DFT results

When a (010)-oriented BeHg4Te5 surface in Cm, no. 8 (4.5 Å film) is calculated with HSEsol, the electron affinity is 3.45 eV.